hexagonal Y4InC2S (P-6m2) was studied in DFT-r2SCAN, where its imaginary part of the interband dielectric function at 0.5 eV equals 3.9, its imaginary part of the interband dielectric function at 0.75 eV equals 8.8, its imaginary part of the interband dielectric function at 1 eV equals 15, its imaginary part of the interband dielectric function at 1.25 eV equals 15, its imaginary part of the interband dielectric function at 1.5 eV equals 12 and its imaginary part of the interband dielectric function at 2 eV equals 8.9.

hexagonal NbVIr6 (P-6m2) was studied in DFT-r2SCAN, where its D(E_F) equals 0.36 per eV per atom.

tetragonal LaAg2Zn2 (I4/mmm) was studied in DFT-r2SCAN, where its product of resistivity and electron mean free path along the least favourable axis equals 17.1 ×10⁻¹⁶ Ω m².

orthorhombic Zr3As2P (Immm) was studied in DFT-r2SCAN, where its real part of the dielectric constant at a wavelength of 633 nm equals 1.8 and its ε_2 at 633 nm equals 11.